| Formula | Case | Method | Average distance between the defect Si atom and 3 neighboring O atoms [Å] | Total spin magnetic moment [Bohr magnetons] |
|---|---|---|---|---|
| baddeleyite-type HfO$_{2}$ | silicon on the hafnium site (SiHf), charge +1, C1 symmetry | r2SCAN | 1.746 | 1 |